DFT-r2SCAN run on CuAt (F-43m) finished: E_f = -0.21 eV atom⁻¹
MACE-MPA-0 (machine-learned potential) run on rhombohedral ordered Mg0.5Cd0.25Zn0.25O (R3m) finished: bulk modulus = 149 GPa
PBEsol+D3 run on monoclinic Bi1 Te2 (C2/m) finished: DOS near E_F (about ±0.2 eV) = 0.248 states/eV per atom
SOGGA run on rhombohedral As1 Li1 Sn1 (R-3m), ε_biax = -2% in the (10-10) plane finished: lowest optical phonon frequency at Γ (imaginary shown as negative) = 68.64 cm^-1
MS-PBEl run on tetragonal Pt1 Rh1 (P4/mmm) finished: DOS near E_F (about ±0.2 eV) = 1.623 states/eV per atom, avg. Fermi velocity v_F = 4.086 10⁵ m/s
PET-MAD-S 1.6 (machine-learned potential) run on SrLaIr2P2 (P-3m1) finished: volume = 21.5 Å3/atom
DFT (LDA) run on WB4 (P63/mmc) finished: volume = 8.1 Å3/atom
DFT-HSE06 run on InBAl3Sb5 (Imm2) finished: calculated minimum vertical band gap = 0.585 eV